Formula	System	Functional	Remark	Density of states within about 0.4 eV of the Fermi energy [states/eV per atom]
filled skutterudite Fe4LaP12	Al dopant on a Fe site, dopant: Al, 12.5%	GGA-PBEsol	doubtful	0.148